## orthorhombic TaCCl (Pmmn, No. 59)
r²SCAN+rVV10 results
formation energy: -0.79 eV/atom

## rhombohedral PbAu3K3Po (R3m, No. 160)
r²SCAN+rVV10 results
formation energy: -0.43 eV/atom

## hexagonal CoYGeH2 (P-6m2, No. 187)
r²SCAN+rVV10 results
formation energy: -0.56 eV/atom

## trigonal CaICl (P-3m1, No. 164)
r2SCAN results
formation energy: -2.27 eV/atom

## monoclinic Hf11Ge5O32 (P2, No. 3)
HSE06 results
formation energy: -2.98 eV/atom

## rhombohedral PtHgF6 (R-3, No. 148)
PBE results
formation energy: -1.40 eV/atom

## orthorhombic Co3Ba3O8 (Amm2, No. 38)
r²SCAN+U results
formation energy: -2.02 eV/atom

## rhombohedral MnNi3Mg3O8 (R-3m, No. 166)
r²SCAN+U results
formation energy: -2.11 eV/atom